Calculated properties

Calculations on GaSc2AlO6 (space group R3) with SevenNet-0 (machine-learned potential) yield a C44 of 77.04 GPa, a Γ-point frequency of the computational cell's topmost phonon branch of 655.9 cm^-1, a formation energy referenced to the R3 phases of GaAl3O6 and GaSc3O6 of 16.94 meV atom⁻¹, a ν_VRH of 0.305, a longitudinal wave speed c_L in a polycrystal of 7.989 km s⁻¹ and a speed of sound (shear waves, polycrystal) of 4.232 km s⁻¹. With DFT (LDA), we obtain for LiAg2(001) (space group P2/m, no. 10) (film 6.7 angstroms in thickness) (remark: doubtful) a DOS within ~0.2 eV of E_F of 0.319 states/eV per atom. With DFT-PBEsol, we obtain for a C-for-N substitution in δ′-Ti2N (doped with 25% carbon) an a-axis length of 4.131 Å, a cell length c of 8.793 Å, a mean dopant-site bond length (CN = 6) of 2.072 Å and a change in average atomic volume of 1.425 %. Calculations on ordered Mg0.5Cd0.5SnO3 (space group R3, no. 146) with DFT (LDA) (remark: doubtful: it includes the strain energy of another functional's geometry) yield a heat of formation of -2.05 eV per atom.